Formula & Symmetry & Case & Method & Harmonic frequency calculated in the 64-atom host supercell with one k-point [cm^-1] \\
\hline
zinc-blende CdTe & F-43m & Na on Cd's site next to interstitial H, charge 0, C3v symmetry, local vibrational mode: the 2nd highest of 4, a bend or wag of H across its bond to Te, 2-fold degenerate & PBEsol at r2SCAN's lattice & 371 \\